Simulation summary

Task: estimate the ωB97M-V/SMD//B3LYP-D4 result for transition state 3 in the aqueous-phase Si–Ge scission of the SiGe model cluster SiH(GeH₃)(OH)-GeH₃ by HF (3 further explicit waters, etchant at 1 mol/L, associative path; at this point: 2 H transfers).
Answer: IAO net charge q(Si) of the central atom 1.30 e and IAO charge on the leaving Ge -0.14 e

Task: estimate the ωB97M-V/SMD//B3LYP-D4 result for the third transition state in the aqueous cleavage of the Si-Si bond of SiHF-Si on an edge of a ten-atom cage cut from silicon and capped with H, as on a (100) face (a cluster model of silicon) by OH⁻ (3 further explicit waters, etchant at 1 mol/L, associative path; at this point: H transfer).
Answer: IAO net charge q(Si) of the central atom 1.29 e and IAO charge on the leaving Si -0.21 e

Task: estimate the ωB97M-V/SMD//B3LYP-D4 result for the second transition state in the aqueous cleavage of the Si-Si bond of SiH(SiH3)2-SiH3 (a cluster model of silicon) by F⁻ (3 further explicit waters, etchant at 1 mol/L, direct path with no adduct; at this point: H transfer).
Answer: IAO net charge q(Si) of the central atom 0.76 e and IAO charge on the leaving Si -0.03 e

Q: What does ωB97M-V/SMD//B3LYP-D4 give for the second transition structure along the aqueous pathway for HF-facilitated Si–Ge scission by water in SiGe modeled as a SiH₂(GeH₃)-GeH₃ cluster (3 further explicit waters, etchant at 1 mol/L, direct path with no adduct; at this point: 4 H transfers)?
A: The IAO net charge q(Si) of the central atom is 0.87 e and the IAO charge on the leaving Ge is -0.14 e.

Q: What does ωB97M-V/SMD//B3LYP-D4 give for the second intermediate in the aqueous cleavage of the Si-Si bond of SiH2(OH)-Si(SiH3)3 (a cluster model of silicon) by HF2⁻ (3 further explicit waters, etchant at 1 mol/L, associative path; at this point: with the bond broken and a new group on the center)?
A: The IAO net charge q(Si) of the central atom is 1.44 e, the IAO charge on the leaving Si is -0.52 e and the Si-F WBO (newly formed bond) is 0.61.

Task: estimate the ωB97M-V/SMD//B3LYP-D4 result for the second intermediate in the aqueous cleavage of the Si-Ge bond of Si(GeH3)(OH)2-GeH3 (a cluster model of SiGe) by water (helped by ethylenediamine) (3 further explicit waters, etchant at 1 mol/L, associative path; at this point: with the bond broken and a new group on the center).
Answer: IAO net charge q(Si) of the central atom 1.54 e and IAO charge on the leaving Ge -0.39 e

Q: What does ωB97M-V/SMD//B3LYP-D4 give for INT2 for Si–Sn cleavage by HF in the SiGeSn cluster model SiF₃-SnH₃ in aqueous solution (3 further explicit waters, etchant at 1 mol/L, associative path; at this point: with the bond broken and a new group on the center)?
A: The IAO net charge q(Si) of the central atom is 2.17 e and the IAO charge on the leaving Sn is -0.09 e.

Q: What does ωB97M-V/SMD//B3LYP-D4 give for the third transition state in the aqueous cleavage of the Si-Si bond of Si(SiH3)F2-SiH3 (a cluster model of silicon) by HF with acetic acid (3 further explicit waters, etchant at 1 mol/L, its parts already together, associative path; at this point: 2 H transfers)?
A: The IAO net charge q(Si) of the central atom is 1.67 e and the IAO charge on the leaving Si is -0.19 e.

Task: estimate the ωB97M-V/SMD//B3LYP-D4 result for the second intermediate in the aqueous cleavage of the Si-Si bond of Si(OH)3-SiH3 (a cluster model of silicon) by F⁻ (6 further explicit waters, etchant at 1 mol/L, associative path; at this point: with the bond broken and a new group on the center).
Answer: IAO net charge q(Si) of the central atom 1.98 e, IAO charge on the leaving Si -0.23 e and Si-F WBO (newly formed bond) 0.61

Q: What does ωB97M-V/SMD//B3LYP-D4 give for the third transition state in the aqueous cleavage of the Si-Ge bond of Si(OSiH3)3-GeH3 (a cluster model of SiGe under its native oxide) by water (3 further explicit waters, in pure water, associative path; at this point: H transfer)?
A: The IAO net charge q(Si) of the central atom is 1.95 e and the IAO charge on the leaving Ge is -0.18 e.

Task: estimate the ωB97M-V/SMD//B3LYP-D4 result for the intermediate in the aqueous cleavage of the Si-Ge bond of Si(OSiH3)(GeH3)2-GeH3 (a cluster model of SiGe under its native oxide) by water (3 further explicit waters, in pure water, direct path with no adduct; at this point: with the bond broken and a new group on the center).
Answer: IAO net charge q(Si) of the central atom 1.10 e and IAO charge on the leaving Ge -0.34 e

Task: estimate the ωB97M-V/SMD//B3LYP-D4 result for the third transition state in the aqueous cleavage of the Si-C bond of Si(OH)3-C≡CH (a cluster model of a low-k film, as made or after a plasma) by F⁻ (3 further explicit waters, etchant at 1 mol/L, associative path; at this point: 2 H transfers).
Answer: IAO net charge q(Si) of the central atom 1.99 e and IAO charge on the leaving C -0.45 e

Q: What does ωB97M-V/SMD//B3LYP-D4 give for the third transition state in the aqueous cleavage of the Si-Si bond of SiH2(OH)-SiH2PH2 (a cluster model of phosphorus-doped silicon) by OH⁻ (3 further explicit waters, etchant at 1 mol/L, associative path; at this point: H transfer)?
A: The IAO net charge q(Si) of the central atom is 1.35 e and the IAO charge on the leaving Si is 0.05 e.

Task: estimate the ωB97M-V/SMD//B3LYP-D4 result for the second intermediate in the aqueous cleavage of the Si-Si bond of SiH2(OH)-SiH2SiH3 (a cluster model of silicon) by HF (3 further explicit waters, etchant at 1 mol/L, associative path; at this point: with the bond broken and a new group on the center).
Answer: IAO net charge q(Si) of the central atom 1.43 e, IAO charge on the leaving Si -0.32 e and Si-F WBO (newly formed bond) 0.59

Task: estimate the ωB97M-V/SMD//B3LYP-D4 result for the second intermediate in the aqueous cleavage of the Si-Si bond of Si(OH)2-Si on an edge of a ten-atom cage cut from silicon and capped with H, as on a (100) face (a cluster model of silicon) by F⁻ (3 further explicit waters, etchant at 1 mol/L, associative path; at this point: with the bond broken and a new group on the center).
Answer: IAO net charge q(Si) of the central atom 1.62 e, IAO charge on the leaving Si -0.39 e and Si-F WBO (newly formed bond) 0.60

Task: estimate the ωB97M-V/SMD//B3LYP-D4 result for the third transition state in the aqueous cleavage of the Si-Si bond of SiH2(OH)-SiH2PH2 (a cluster model of phosphorus-doped silicon) by F⁻ (3 further explicit waters, etchant at 1 mol/L, associative path; at this point: H transfer).
Answer: IAO net charge q(Si) of the central atom 1.41 e and IAO charge on the leaving Si -0.01 e